Hf₆PdIn₂ (P6̄2m), neutral In vacancy, supercell of 27 atoms; GGA-PBEsol; density of states within about 0.4 eV of the Fermi level: 1.006 states/eV per atom
IrAl₃ (P6₃/mmc), (0001) slab, slab thickness = 7.7 Å; rMS-RPBEl; work function: 3.60 eV
In₂Ta₂CO₇ (P1), distant dopant pair; r²SCAN+D3(BJ) (remark: doubtful: it includes the strain energy of another functional's geometry); interaction energy of the pair (negative for attraction): -0.493 eV
LaTiP₂O₈ (C2); HSE06 (remark: doubtful); computed widest gap near the Fermi level: 3.224 eV
Mg₂Zn₄SeTe₅ (P3m1), neutral Zn on the Te site (site 5 of 5), 36-atom host supercell, chemical potentials taken from the elemental phases; MACE-MPA-0 (machine-learned potential); formation energy: 2.84 eV
In₆GaP₇ (P1), Se dopant on a P site (site 2 of 4), site fraction 1/14; r²SCAN; lattice constant a: 5.890 Å; lattice constant b: 7.229 Å; lattice constant c: 9.322 Å; mean distance from the doped site to its 4 nearest neighbours: 2.699 Å; change in volume per atom: 2.282 %
Ga₄Al₂AsSb₅ (Cm); HISS; computed band gap: 0.42 eV
Ca₆NiAs₂ (P6̄2m), (101̄0) slab, slab thickness = 20.4 Å; HSE06 (remark: doubtful: it includes the strain energy of another functional's geometry); surface energy: 0.42 J/m2